DFT results

AlSi5Mo2Ru4 (space group I4/mmm) by r2SCAN+SOC -> enthalpy of formation -0.5 eV per atom
As2BaCu4 (space group Cmmm), (100)-plane biaxial strain: +2.4% by HSE12s+SOC (remark: doubtful) -> strain energy 8.797 meV per atom
Pb2S3Sn (space group Pmmn) by HSE06 -> V/N 27 Å^3/atom
AlCoIrZr (space group F-43m), (001)-plane biaxial strain: +2.4% by HISS (remark: without LO-TO splitting) -> highest phonon wavenumber at q = 0 (without LO–TO splitting) 298 cm-1
NaO2Y (space group P63/mmc), +2% axial strain in the [11-20] direction by DSH -> calculated energy gap 7.0 eV
TlSrSCl (space group R3m) by PBEsol -> enthalpy of formation -1.6 eV per atom
GaGeP (space group P3m1) by PET-MAD-S 1.6 (machine-learned potential) -> bulk modulus B 72 GPa
N2VZr3 (space group Amm2) by WC (remark: doubtful: it includes the strain energy of another functional's geometry) -> enthalpy of formation -1.2 eV per atom
Ru2VZn (space group P4/mmm) by PBEsol -> enthalpy of formation -0.2 eV per atom
Ge2IrSr (space group R-3m), lattice fixed to that of SrNiGe2 by LDA -> N(E) within ~0.2 eV of E_F 0.474 states/eV per atom, average band velocity magnitude at E_F 4.756 10⁵ m/s
AgCu8 (space group I4/mmm), +2.4% biaxial strain in the (001) plane, other dimensions held by PBEsol (remark: doubtful: the k-mesh, or the interpolation on it, may be too coarse) -> N(E) within ~0.2 eV of E_F 0.308 states/eV per atom
GaMg2Zr2 (space group I4/mmm) by PBEsol -> frequency of the lowest Γ-point optical mode (negative values denote imaginary frequencies) 99.97 cm-1